Simulation summary

According to r2SCAN+rVV10 on rescaled r2SCAN geometries, one Cl atom captured by the V monovacancy in AlV2C [#194] (Cl next to 3 V, one Al atom moved from its own site to a site of V) (remark: not checked against measurements) has a vacancy trapping energy of interstitial chlorine neglecting zero-point energy (positive when trapping is favorable) of 3.62 eV and a vacancy trap binding energy for the chlorine interstitial (attraction positive, r2SCAN ZPVE included) of 3.63 eV.

At the r2SCAN+rVV10 on rescaled r2SCAN geometries level, the bound vacancy–chlorine pair in Ti [#194] (Cl next to 5 Ti) (remark: not checked against measurements) shows a vacancy trapping energy of interstitial chlorine neglecting zero-point energy (positive when trapping is favorable) of 1.16 eV and a vacancy trap binding energy for the chlorine interstitial (attraction positive, r2SCAN ZPVE included) of 1.17 eV.